DFT results

## HoOF (R-3m), ion: Cu, by: interstitial, directions: 1
r2SCAN (on a learned potential's structures, which DFT didn't relax again where its forces were small, with any size correction from that potential's own relaxations) results
diffusion barrier for interstitial Cu: 2.27 eV

## Mg4P6N12S (No. 217), ion: Cu, by: interstitial, directions: 1
r2SCAN (on a learned potential's structures, which DFT didn't relax again where its forces were small, with any size correction from that potential's own relaxations) results
diffusion barrier for interstitial Cu: 1.71 eV

## Cd2B3O6 (I-43m), ion: Cu, by: interstitial, directions: 1
r2SCAN (on a learned potential's structures, which DFT didn't relax again where its forces were small, with any size correction from that potential's own relaxations) results
diffusion barrier for interstitial Cu: 1.46 eV

## SmOCl (P4/nmm), ion: Cu, by: interstitial, directions: 1
r2SCAN (on a learned potential's structures, which DFT didn't relax again where its forces were small, with any size correction from that potential's own relaxations) results
diffusion barrier for interstitial Cu: 0.95 eV

## pyrochlore Y2Ti2O7, ion: Cu, by: interstitial, directions: 1
r2SCAN (on a learned potential's structures, which DFT didn't relax again where its forces were small, with any size correction from that potential's own relaxations) results
diffusion barrier for interstitial Cu: 1.19 eV

## LaOBr (P4/nmm), ion: Cu, by: interstitial, directions: 1
r2SCAN (on a learned potential's structures, which DFT didn't relax again where its forces were small, with any size correction from that potential's own relaxations) results
diffusion barrier for interstitial Cu: 0.85 eV

## Ba3Mo2O9 (No. 194), ion: Cu, by: interstitial, directions: 1
r2SCAN (on a learned potential's structures, which DFT didn't relax again where its forces were small, with any size correction from that potential's own relaxations) results
diffusion barrier for interstitial Cu: 1.77 eV